MoPd6Zn (#123); HSE06; density of states within about 0.4 eV of the Fermi level 0.306 states/eV per atom
ordered CaIr2Ga1.5Al0.5 (#115); HSE06; density of states within about 0.4 eV of the Fermi level 0.296 states/eV per atom
TiNbCo6 (#225), neutral interstitial H atom, supercell size: 32 atoms; r2SCAN; density of states within about 0.4 eV of the Fermi level 0.902 states/eV per atom
La2Rh3Ge (#194); HSE06; density of states within about 0.4 eV of the Fermi level 0.512 states/eV per atom
Ba2Pt3PdZn4 (#115), neutral missing Zn atom (site 1 of 3), supercell size: 30 atoms; r²SCAN+SOC; density of states within about 0.4 eV of the Fermi level 0.289 states/eV per atom
NiV2Se4 (P-1); PBEsol (remark: doubtful: the average over energy may be far from the value at the Fermi level itself, and can even change the other way); density of states within about 0.4 eV of the Fermi level 0.751 states/eV per atom
Pt8ZnIn5Ga2 (#38); r2SCAN; density of states within about 0.4 eV of the Fermi level 0.309 states/eV per atom
Mn2Pd7Sn3 (#139); r2SCAN; density of states within about 0.4 eV of the Fermi level 0.394 states/eV per atom; spin polarisation near the Fermi level -5.82 %; largest spin moment on one atom 4.283 μB
nickel monoboride (NiB) (#63), Ga-for-Ni substitution, 1 of 12 replaced; LDA; density of states within about 0.4 eV of the Fermi level 0.397 states/eV per atom
Ti2CN (#2), P-for-C substitution (site 1 of 2), 1 of 6 replaced; MS-PBEl; density of states within about 0.4 eV of the Fermi level 0.332 states/eV per atom
Ta6Mo6S11NSe12, atomically thin sheet; optB86b-vdW; density of states within about 0.4 eV of the Fermi level 0.484 states/eV per atom
YPo (Fm-3m), neutral Y vacancy, 32-atom cell; r2SCAN; density of states within about 0.4 eV of the Fermi level 0.613 states/eV per atom
ordered SnSi1.5Ge1.5C (#5); PBEsol; density of states within about 0.4 eV of the Fermi level 0.125 states/eV per atom
monoclinic RhBi2; EV93; density of states within about 0.4 eV of the Fermi level 0.366 states/eV per atom
NbRhNi4 (#216), neutral missing Ni atom, supercell size: 24 atoms; PBEsol; density of states within about 0.4 eV of the Fermi level 1.279 states/eV per atom
TiAu2Sn (#123), neutral Sn-on-Au antisite, supercell size: 32 atoms; HSE06; density of states within about 0.4 eV of the Fermi level 0.487 states/eV per atom
CaMg6Gd (#187); PBEsol+D3(BJ)+U; density of states within about 0.4 eV of the Fermi level 0.671 states/eV per atom; spin polarisation near the Fermi level -0.20 %; largest spin moment on one atom 7.113 μB
Sc2IrInO8 (#65), neutral missing O atom (next to 1 In and 2 Sc), supercell size: 24 atoms; PBEsol; density of states within about 0.4 eV of the Fermi level 0.474 states/eV per atom
CaCu4P2 (R-3m); r2SCAN; density of states within about 0.4 eV of the Fermi level 0.178 states/eV per atom
V7W2Mo2 (#12); r²SCAN+SOC; density of states within about 0.4 eV of the Fermi level 1.079 states/eV per atom
Zr2Ti4TaMoGe4 (I4mm); PBEsol; density of states within about 0.4 eV of the Fermi level 0.716 states/eV per atom; shear modulus (Hill average) 62.84 GPa; Young's modulus (Hill average) 166.5 GPa; highest zone-centre vibration of the computed cell 357.8 cm⁻¹; energy of mixing from ZrTi2TaGe2 and ZrTi2MoGe2 in the P4mm structure 3.676 meV/atom; Poisson's ratio (Hill average) 0.325
Ca2Rh3Al (#166), neutral Rh-on-Al antisite, supercell size: 24 atoms; rev-vdW-DF2; density of states within about 0.4 eV of the Fermi level 0.723 states/eV per atom
ZrNi2Si2 (#139), vanadium-for-Si substitution, 1 of 10 replaced; vdW-DF-C09; density of states within about 0.4 eV of the Fermi level 0.654 states/eV per atom
Zr6AuSn (Pm-3), In substituting for Sn, 1 in 4; vdW-DF-cx; density of states within about 0.4 eV of the Fermi level 0.894 states/eV per atom
Pt5TlAs (#123), neutral missing As atom, supercell size: 28 atoms; PBEsol; density of states within about 0.4 eV of the Fermi level 0.614 states/eV per atom
Ti8CoRhAl6 (#1); r2SCAN; density of states within about 0.4 eV of the Fermi level 0.806 states/eV per atom
Rh2In9 (#14), Co-for-Rh substitution, 1 of 8 replaced; HSE06; density of states within about 0.4 eV of the Fermi level 0.275 states/eV per atom
Sc2Pd4ZnIn (#166), Ag-for-In substitution, 1 of 4 replaced; HSE06; density of states within about 0.4 eV of the Fermi level 0.442 states/eV per atom
Fe2N (P-31m), Al substituting for Fe, 16.7% Al; SCAN; density of states within about 0.4 eV of the Fermi level 0.729 states/eV per atom; spin polarisation near the Fermi level -22.51 %; net spin moment of the cell 10.58 μB; largest spin moment on one atom 2.256 μB
Pd3Au4AgSn8 (#164), Sb-for-Sn substitution (site 4 of 4), 1 of 24 replaced; PBEsol; density of states within about 0.4 eV of the Fermi level 0.360 states/eV per atom
RuCo5Al6 (#65), Ni-for-Co substitution (site 3 of 3), with 10% nickel; r²SCAN+rVV10; density of states within about 0.4 eV of the Fermi level 0.333 states/eV per atom
Co3Si3Ge (Cm); LDA; density of states within about 0.4 eV of the Fermi level 0.766 states/eV per atom